(0 0 1)-oriented Y4Ge2N surface [I4/mmm, No. 139], 15.1 Å film / HSE06 / density of electronic states g(E) within roughly 0.2 eV on either side of the Fermi level: 0.499 states/eV per atom
(1 0 0)-oriented SrAu2ZnSn surface [I-4m2, No. 119], 8.8 Å film / r²SCAN+SOC / density of electronic states g(E) within roughly 0.2 eV on either side of the Fermi level: 0.408 states/eV per atom
(0 0 1)-oriented Ti3TaMo8 surface [Immm, No. 71], 14.3 Å film / HSE06 / density of electronic states g(E) within roughly 0.2 eV on either side of the Fermi level: 0.755 states/eV per atom
(1 0 0)-oriented BaPt4Si4 surface [I4/m, No. 87], 4.2 Å film / r2SCAN (remark: doubtful) / density of electronic states g(E) within roughly 0.2 eV on either side of the Fermi level: 0.395 states/eV per atom
(10-11)-oriented La4InGa2 surface [R-3m, No. 166], 4.5 Å film / PBEsol / density of electronic states g(E) within roughly 0.2 eV on either side of the Fermi level: 1.392 states/eV per atom
(10-10)-oriented CaAg2In surface [P63/mmc, No. 194], 12.3 Å film / r2SCAN / density of electronic states g(E) within roughly 0.2 eV on either side of the Fermi level: 0.447 states/eV per atom
Cr3Fe [R-3m], (0001) surface, 4.0 Å film / PBEsol / density of electronic states g(E) within roughly 0.2 eV on either side of the Fermi level: 1.123 states/eV per atom / electron spin polarization in an energy window around E_F: 26.46 % / maximum local spin moment: 2.525 Bohr magnetons
SrCuNiP2 [I-4m2], (100) surface, 8.0 Å film / LDA / density of electronic states g(E) within roughly 0.2 eV on either side of the Fermi level: 0.507 states/eV per atom
In3PSb2 [P-3m1, No. 164] / HISS (remark: doubtful) / density of electronic states g(E) within roughly 0.2 eV on either side of the Fermi level: 0.366 states/eV per atom
TiTaMoIr, (110) film, about 9 Å thick / HISS+SOC / density of electronic states g(E) within roughly 0.2 eV on either side of the Fermi level: 0.419 states/eV per atom
SrPtAuSn2 [P4/nmm] / TASK (remark: doubtful) / density of electronic states g(E) within roughly 0.2 eV on either side of the Fermi level: 0.329 states/eV per atom
(11-20)-oriented Pd2NiGe4 surface [R-3m, No. 166], 9.6 Å film / r2SCAN / density of electronic states g(E) within roughly 0.2 eV on either side of the Fermi level: 0.445 states/eV per atom
(10-10)-oriented Mo2GaC MAX phase surface [P63/mmc, No. 194], 10.5 Å film / r2SCAN / density of electronic states g(E) within roughly 0.2 eV on either side of the Fermi level: 0.791 states/eV per atom
(1 0 1)-oriented PtCu6 surface [I4/mmm, No. 139], 8.0 Å film / HSE06 / density of electronic states g(E) within roughly 0.2 eV on either side of the Fermi level: 0.281 states/eV per atom
TiIrZn2 [P21/m, No. 11] / rVV10 / density of electronic states g(E) within roughly 0.2 eV on either side of the Fermi level: 0.419 states/eV per atom
(1 0 0)-oriented YTiNbIr2 surface [I-4m2, No. 119], 8.6 Å film / MS-PBEl / density of electronic states g(E) within roughly 0.2 eV on either side of the Fermi level: 0.997 states/eV per atom
(1 1 0)-oriented ZrWO4 surface [I41/amd, No. 141], 7.0 Å film / HSE06 / density of electronic states g(E) within roughly 0.2 eV on either side of the Fermi level: 0.235 states/eV per atom
(10-10)-oriented Hf4In2BN surface [P-3m1, No. 164], 8.6 Å film / r2SCAN / density of electronic states g(E) within roughly 0.2 eV on either side of the Fermi level: 0.541 states/eV per atom
(0 1 0)-oriented Y6AsSe5 surface [C2/m, No. 12], 18.1 Å film / HSE06 / density of electronic states g(E) within roughly 0.2 eV on either side of the Fermi level: 0.382 states/eV per atom
LaIr [P63/mmc], (10-10) surface, 15.4 Å film / r²SCAN+SOC / density of electronic states g(E) within roughly 0.2 eV on either side of the Fermi level: 0.551 states/eV per atom
(0 1 0)-oriented TiAs2-type HfSb2 surface, 18.7 Å film / r2SCAN / density of electronic states g(E) within roughly 0.2 eV on either side of the Fermi level: 0.471 states/eV per atom
(1 0 0)-oriented TiCoNi2Si2 surface [P21/m, No. 11], 11.4 Å film / r2SCAN / density of electronic states g(E) within roughly 0.2 eV on either side of the Fermi level: 0.754 states/eV per atom
ScAgZnAl [F-43m], (110) surface, 9.1 Å film / optPBE-vdW / density of electronic states g(E) within roughly 0.2 eV on either side of the Fermi level: 0.504 states/eV per atom
BaPt2Zn2 [I4/mmm, No. 139] / HSE06 / density of electronic states g(E) within roughly 0.2 eV on either side of the Fermi level: 0.276 states/eV per atom
(10-10)-oriented Hf2N surface [P-3m1, No. 164], 13.9 Å film / v2-sregTM / density of electronic states g(E) within roughly 0.2 eV on either side of the Fermi level: 0.904 states/eV per atom
(1 0 0)-oriented Pt2AuGa2 surface [P4/mbm, No. 127], 7.4 Å film / MS-B86bl / density of electronic states g(E) within roughly 0.2 eV on either side of the Fermi level: 0.334 states/eV per atom
PtAl2, (311)-oriented slab, about 7 Å thick, with In for the outermost Al / HSE06 / density of electronic states g(E) within roughly 0.2 eV on either side of the Fermi level: 0.434 states/eV per atom
HfTaNb2S8 [C2/m], sheet, 2 layers / MS0 / density of electronic states g(E) within roughly 0.2 eV on either side of the Fermi level: 0.347 states/eV per atom
(1 0 0)-oriented PtZn3 surface [I4/mmm, No. 139], 5.7 Å film / HSE06 (remark: doubtful) / density of electronic states g(E) within roughly 0.2 eV on either side of the Fermi level: 0.227 states/eV per atom
(0 1 0)-oriented Sn6AsTe3S2 surface [C2/m, No. 12], 19.1 Å film / TM / density of electronic states g(E) within roughly 0.2 eV on either side of the Fermi level: 0.322 states/eV per atom
Rh5Pt2 [I4/mmm], (100) surface, 5.4 Å film / r²SCAN+SOC (remark: doubtful: the cells may differ in a second way, such as a distortion that only some of them made, so their differences needn't come from the stated change) / density of electronic states g(E) within roughly 0.2 eV on either side of the Fermi level: 1.808 states/eV per atom
(1 1 0)-oriented GaGe2Bi surface [I-42d, No. 122], 6.4 Å film / HSE06 (remark: doubtful) / density of electronic states g(E) within roughly 0.2 eV on either side of the Fermi level: 0.217 states/eV per atom